1. clean tungsten (110) versus OH-terminated amorphous SiO2 (4.1 OH/nm²), initial uptake of MoOCl4 after the inhibitor acetic acid (100 Pa; a layer with a one-molecule gap in each cell wherever it stays), precursor at 10 Pa: transition-state theory on r2SCAN+rVV10 (no better than guessing on published processes) (remark: this method missed its lab check on sticking probabilities; first steps on ideal surfaces, not a film's selectivity; one patch of a glass that a learned potential made; the slab has a lower form; this approach missed its lab check on selectivity; uptake on W(110) is rough) log10 of the W(110)/SiO2 uptake rate ratio at 250 °C 6.2